tetragonal TiAl3(001)/zinc-blende ZnTe(100) interface
functional: r2SCAN+rVV10 with HSE06 band edges
remark: this method failed a lab check: a barrier's change between two metals on one substrate
electron Schottky barrier: 1.62 eV
hole Schottky barrier: 0.42 eV

fcc Pd(110)/α-NdB3O6(10-1) stack
functional: r2SCAN+rVV10
shortest interatomic distance across the interface: 2.21 angstrom
dipole-induced potential shift at the interface: 0.71 eV

a-SiO2/mostly crystalline HfO2 interface with a 50/50 Rb/Zr mixed-oxide layer
functional: r2SCAN meta-GGA
remark: a learned potential made the glass
threshold voltage shift: -1.130 V
added thickness: 2.787 angstrom
formation energy E_f per cation (crystalline oxide reference): -0.944 eV

cubic CdTe(110)/cubic AlP(110) stack
functional: r2SCAN+rVV10
interface separation energy: 0.58 J m⁻²
shortest interatomic distance across the interface: 2.48 angstrom
dipole-induced potential shift at the interface: -0.50 eV

Aea2 Si2CN4(100) on P42/mnm MnF2(110)
functional: r2SCAN+rVV10
interface separation energy: 0.83 J m⁻²
shortest interatomic distance across the interface: 1.64 angstrom
dipole-induced potential shift at the interface: -0.88 eV

cubic TmMg(110)/A15 Cr3Si(110) stack
functional: r2SCAN+rVV10
interface separation energy: 3.41 J m⁻²
shortest interatomic distance across the interface: 2.65 angstrom
contact potential difference: -0.37 eV

Si(100) contacted by Zr2Si, with interfacial As
functional: r2SCAN with HSE06 band edges
remark: this method failed its lab check
electron Schottky barrier: 0.34 eV
hole Schottky barrier: 0.77 eV

MAX-phase Ti2AlN(0001)/cubic CdS(110) interface
functional: r2SCAN+rVV10 with HSE06 band edges
remark: this method failed a lab check: a barrier's change between two metals on one substrate
electron Schottky barrier: 0.02 eV
hole Schottky barrier: 2.09 eV